Computed values

Crystal & Space group & Method & Modulus of rigidity [GPa] & E-modulus [GPa] \\
\hline
orthorhombic Nb2TiB & Cmcm & r2SCAN & 56 & 153 \\